We ran HSE06 on InGaNb2O8 (P2) (remark: doubtful: it includes the strain energy of another functional's geometry) and found that its energy of mixing ΔE_mix (reference states: InNbO4 and GaNbO4, both in space group P2/c) is 14.98 meV/atom.